Simulation summary

| Formula | Space group | Functional | Result |
|---|---|---|---|
| BiICl₄ | C2/c | r2SCAN+rVV10 | minimum iodine–chlorine bond distance d_min 2.57 Å; minimum bismuth–chlorine bond distance d_min 2.64 Å |
| Ti4TaPd3 | Pmmm | DFT-r2SCAN | minimum titanium–palladium bond distance d_min 2.72 Å; minimum titanium–tantalum bond distance d_min 2.81 Å |
| Li4SnIrO6 | C2 | DFT-r2SCAN | minimum iridium–oxygen bond distance d_min 1.98 Å; minimum lithium–oxygen bond distance d_min 2.03 Å; minimum tin–oxygen bond distance d_min 2.06 Å |
| Ti₂GaGe₃ | Amm2 | DFT-r2SCAN | minimum gallium–germanium bond distance d_min 2.59 Å; shortest Ge–Ge distance 2.59 Å; minimum titanium–germanium bond distance d_min 2.64 Å |
| Rb₂ScNpSe₄ | P2/m | r2SCAN+rVV10 | minimum scandium–selenium bond distance d_min 2.76 Å; minimum neptunium–selenium bond distance d_min 2.92 Å; minimum rubidium–selenium bond distance d_min 3.34 Å |
| scandium thiophosphate | P2₁/c | r2SCAN+rVV10 | minimum phosphorus–sulfur bond distance d_min 2.00 Å; minimum scandium–sulfur bond distance d_min 2.56 Å |
| W₄Mo₄Cr | Fmmm | DFT-r2SCAN | minimum molybdenum–chromium bond distance d_min 2.69 Å; shortest W–W distance 2.70 Å |
| cubic Laves phase ScCo₂ | - | DFT-r2SCAN | shortest Co–Co distance 2.44 Å; minimum scandium–cobalt bond distance d_min 2.86 Å |
| BaCuCr₂O₈ | P1̄ | r2SCAN+U | minimum chromium–oxygen bond distance d_min 1.62 Å; minimum copper–oxygen bond distance d_min 1.96 Å; minimum barium–oxygen bond distance d_min 2.88 Å |
| Mn₃Cr₂Ti(PO₄)₆ | P1 | r2SCAN+U | minimum phosphorus–oxygen bond distance d_min 1.49 Å; minimum titanium–oxygen bond distance d_min 1.84 Å; minimum manganese–oxygen bond distance d_min 1.87 Å; minimum chromium–oxygen bond distance d_min 1.97 Å |
| C₁₆H₁₄BrNO₄ | P2₁ | r2SCAN+rVV10 | minimum carbon–hydrogen bond distance d_min 1.08 Å; minimum carbon–oxygen bond distance d_min 1.21 Å; shortest C–C distance 1.33 Å; minimum carbon–nitrogen bond distance d_min 1.36 Å; minimum carbon–bromine bond distance d_min 1.88 Å |
| Ni₄AuN | C2/c | DFT-r2SCAN | minimum nickel–nitrogen bond distance d_min 1.84 Å; minimum nickel–gold bond distance d_min 2.57 Å |
| Sr₅Ca₃Mn₇TiO₂₄ | Cm | r2SCAN+U | minimum manganese–oxygen bond distance d_min 1.86 Å; minimum titanium–oxygen bond distance d_min 1.91 Å; minimum calcium–oxygen bond distance d_min 2.39 Å; minimum strontium–oxygen bond distance d_min 2.47 Å |
| Cs₂TiW₃O₁₂ | R3̄m | DFT-r2SCAN | minimum tungsten–oxygen bond distance d_min 1.87 Å; minimum titanium–oxygen bond distance d_min 1.95 Å; minimum cesium–oxygen bond distance d_min 3.21 Å |
| NiCu4Ga | C2/m | DFT-r2SCAN | shortest Cu–Cu distance 2.46 Å; minimum nickel–gallium bond distance d_min 2.50 Å |
| CrTiF₆ | I4/mmm | r2SCAN+U | minimum titanium–fluorine bond distance d_min 1.85 Å; minimum chromium–fluorine bond distance d_min 1.99 Å |
| Ti₇WN₈ | Fm3̄m | DFT-r2SCAN | minimum titanium–nitrogen bond distance d_min 2.10 Å; minimum tungsten–nitrogen bond distance d_min 2.15 Å |
| NaBaFe₂F₉ | P2₁/c | r2SCAN+U | minimum iron–fluorine bond distance d_min 1.88 Å; minimum sodium–fluorine bond distance d_min 2.22 Å; minimum barium–fluorine bond distance d_min 2.71 Å |
| Cs₂Y₂ZrS₆ | C2/m | r2SCAN+rVV10 | minimum zirconium–sulfur bond distance d_min 2.59 Å; minimum yttrium–sulfur bond distance d_min 2.73 Å; minimum cesium–sulfur bond distance d_min 3.44 Å |
| LiAcRuH₆ | P6̄m2 | DFT-r2SCAN | minimum ruthenium–hydrogen bond distance d_min 1.68 Å; minimum lithium–hydrogen bond distance d_min 1.90 Å; minimum actinium–hydrogen bond distance d_min 2.68 Å |
| U₂NpZrN₄ | P2/m | DFT-r2SCAN | minimum zirconium–nitrogen bond distance d_min 2.31 Å; minimum uranium–nitrogen bond distance d_min 2.38 Å; minimum neptunium–nitrogen bond distance d_min 2.45 Å |
| C6H8CdN10O4 | C2/c | r2SCAN+rVV10 | minimum nitrogen–hydrogen bond distance d_min 1.02 Å; minimum carbon–hydrogen bond distance d_min 1.09 Å; minimum carbon–oxygen bond distance d_min 1.25 Å; shortest N–N distance 1.27 Å; minimum carbon–nitrogen bond distance d_min 1.33 Å; minimum cadmium–nitrogen bond distance d_min 2.24 Å |
| CaLa₂Y₂ | R3̄m | DFT-r2SCAN | shortest Y–Y distance 3.65 Å; minimum lanthanum–yttrium bond distance d_min 3.67 Å; shortest Ca–Ca distance 3.73 Å |
| NiBiAs | P2₁/c | DFT-r2SCAN | minimum nickel–arsenic bond distance d_min 2.35 Å; minimum nickel–bismuth bond distance d_min 2.72 Å |